Simulation summary

SrCaMgP2, thin (110)-oriented layer, approximately 8 Å thick, indexed in the ordered unit cell, with Hg on the outermost Ca sites by DFT (LDA) -> electron affinity χ 3.3 eV
Hf4TaSSe9 (space group P1), neutral selenium vacancy (site 2 of 9), 30-atom host supercell, chemical potentials taken from the elemental phases by rVV10 -> E_f 3.1 eV
Cs3KAg2SbAs (space group Pm) by MACE-MPA-0 (machine-learned potential) -> volume 39 Å³/atom
V4In2CN (space group P-3m1), boron incorporated on the nitrogen sublattice, 1/4 substitution by DFT (r2SCAN) -> average DOS within approximately ±0.4 eV of the Fermi level 0.707 states/eV per atom
Mo2Ni (space group I4/mcm), (101)-oriented surface, t_film = 3.7 Å by EAM (force field) -> E_surf 2.3 J/m²
Pt5Zn4Ga (space group P4/mmm) by hybrid DFT (HSE06) (remark: doubtful: it includes the strain energy of another functional's geometry) -> enthalpy of formation -0.7 eV/atom
tetradymite-type Bi2Te2Se (space group R-3m), iodine incorporated on the selenium sublattice, 1/7 substitution by r2SCAN+D3(BJ) (remark: doubtful) -> substitution energy E_sub 0.5 eV
bichromate of potash (K2Cr2O7) (space group C2/c) by TASK -> theoretical largest energy gap near the Fermi level 3.338 eV, theoretical gap between the highest occupied and lowest unoccupied levels 3.338 eV
Au3Ga2Al, (001) film, about 10 Å thick ({001} on the underlying tetragonal axes) by r2SCAN-L (remark: doubtful) -> average DOS within approximately ±0.2 eV of the Fermi level 0.250 states/eV per atom
VW (space group Pm-3m) by WC -> average DOS within approximately ±0.4 eV of the Fermi level 0.904 states/eV per atom
In5GaSe3S3 (space group P1), neutral indium interstitial, 36-atom supercell by HSE06+D3(BJ) -> theoretical largest energy gap near the Fermi level 1.162 eV, theoretical gap between the highest occupied and lowest unoccupied levels 0.000 eV
Hf3ZrCN3 (space group Pm-3m), neutral carbon vacancy, 32-atom host supercell, chemical potentials taken from the elemental phases by MACE-MPA-0 (machine-learned potential) -> E_f 2.2 eV